According to OFR2, a Bi dopant on a Te site (Bi_Te) (site 3 of 4) in Nb2MoSe2Te4 (space group P3m1) (substituted fraction x = 1/16) (remark: doubtful: it includes the strain energy of another functional's geometry) has a substitution energy of 0.99 eV.
According to mBEEF, the (100) facet of La3Ir (space group Pnma) (11.0 Å thick film) has a density of states N(E) averaged over approximately E_F ± 0.2 eV of 1.252 states/eV per atom.
According to hybrid DFT (HSE06), the (11-20) facet of BaMg2Ag2Ga2 (space group R-3m) (11.3 Å thick film) (remark: doubtful: it includes the strain energy of another functional's geometry) has a surface energy σ of 0.76 J/m2.
According to DFT (r2SCAN), a neutral Al-on-As antisite defect (Al_As) (site 4 of 6) in In5AlAs6 (space group P3m1) (36-atom simulation cell) has an average nearest-neighbor outward relaxation at the defect site of 0.016 Å and a maximum host-atom displacement of 0.076 Å.